Computed values

CoNi2Zn [R-3m], (10-10) surface, 3.6 Å film; DFT-PBEsol; net magnetic moment μ: 0.66 μB per atom
MnFe4PtNi4 [P4mm]; BEEF-vdW; net magnetic moment μ: 1.54 μB per atom
CeTeCl, (001) film, thickness ≈ 8 Å, Se substituted for the outermost Te; PBEsol+SOC; net magnetic moment μ: 0.31 μB per atom
CoPdNi2 [P-6m2]; DFT-PBEsol; net magnetic moment μ: 0.84 μB per atom
HgCuO2 [C2/m]; HSE12; net magnetic moment μ: 0.25 μB per atom
AlCu2Co [R3m]; DFT-r2SCAN; net magnetic moment μ: 0.34 μB per atom
Ti3Co2Cu, (110) film, about 8 Å thick, with Rh for the outermost Co; DFT-r2SCAN; net magnetic moment μ: 0.10 μB per atom
(100) RuMnScSi2 surface [I-4m2], t_film = 7.7 Å; DFT-r2SCAN; net magnetic moment μ: 0.59 μB per atom